Computed values

r²SCAN+rVV10 predicts that a single Mo adatom on Al(111) with Ga in a quarter of its top layer (remark: the adatom is metastable, as it's lower once it enters or rearranges the surface; functionals disagree on its spin; the added element's arrangement is assumed) has a ΔE for adatom–surface atom exchange of -2.632 eV.
r²SCAN+rVV10 gives a single Ta adatom on Mo(211) (remark: the slab's magnetism may be an artefact) a ΔE for adatom–surface atom exchange of -0.328 eV.